Computed values

With r2SCAN, we obtain for Mn4Co3Pd (space group P4/mmm) a formation energy of -0.23 eV/atom.
Calculations on NbPd (space group P4/mmm, No. 123) with LAK yield a formation energy of -0.20 eV/atom.
Calculations on Pb2PtO2F2 (space group I4/mmm, No. 139) with SevenNet-l3i5 (machine-learned potential) yield a formation energy of -1.28 eV/atom.
Calculations on Cu3FeSe2S2 (space group Cmm2, No. 35) with WC (remark: doubtful: it includes the strain energy of another functional's geometry) yield a formation energy of -0.25 eV/atom.
Calculations on Ba2AgAl2O6 (space group C2/m, No. 12) with SevenNet-l3i5 (machine-learned potential) yield a formation energy of -2.36 eV/atom.
Calculations on W4Ir3RhCo2 (space group C2, No. 5) with MACE-MPA-0 (machine-learned potential) yield a formation energy of -0.12 eV/atom.
With r2SCAN+D3(BJ), we obtain for SnPt3Se8 (space group P-3m1, No. 164) a formation energy of -0.44 eV/atom.
Calculations on AgTlSiSe4 (space group I-4) with HSE06 yield a formation energy of -0.38 eV/atom.
With MACE-MPA-0 (machine-learned potential), we obtain for Ba2SnTiO6 (space group Fm-3m) a formation energy of -2.78 eV/atom.
With BEEF-vdW, we obtain for inverse perovskite Yb3AlC a formation energy of 0.13 eV/atom.
Calculations on Y4Sb3Bi (space group Cmmm) with r2SCAN yield a formation energy of -1.34 eV/atom.
Calculations on AgAlSeSO8 (space group C2/m, No. 12) (ordering with C2/m symmetry, 0% of pairs unlike) with HSE06 yield a formation energy of -1.42 eV/atom.
With PBEsol, we obtain for RbPbBi (space group P63mc) a formation energy of -0.23 eV/atom.
With PBEsol, we obtain for ZnNi5 (space group Cmmm, No. 65) a formation energy of -0.09 eV/atom.
With PBEsol, we obtain for MgTi2N (space group C2/m, No. 12) a formation energy of -1.03 eV/atom.
Calculations on Zr3TiSe8 (space group Cmmm, No. 65) with SOGGA yield a formation energy of -1.09 eV/atom.
With r2SCAN, we obtain for FeCo7 (space group Pmmm, No. 47) a formation energy of -0.03 eV/atom.
With r2SCAN, we obtain for SnSi5 (space group P2/c, No. 13) a formation energy of 0.09 eV/atom.
With PET-OMat-S+D3(BJ) (machine-learned potential), we obtain for Be2Hg6S5Se3 (space group P3m1, No. 156) a formation energy of -0.28 eV/atom.
With SevenNet-0 (machine-learned potential), we obtain for Ta4Hf5 (space group P-3m1) a formation energy of 0.11 eV/atom.
Calculations on Au4Ni3 (space group Cm, No. 8) with optB88-vdW (remark: doubtful: it includes the strain energy of another functional's geometry) yield a formation energy of 0.20 eV/atom.
With r2SCAN, we obtain for Y3ScS4 (space group Pm-3m, No. 221) a formation energy of -2.25 eV/atom.
With MACE-MPA-0 (machine-learned potential), we obtain for GaB4P4Sb (space group Imm2) a formation energy of -0.11 eV/atom.
Calculations on Au8Zn2In (space group C2/m, No. 12) with vdW-DF3-opt2 (remark: doubtful: it includes the strain energy of another functional's geometry) yield a formation energy of -0.13 eV/atom.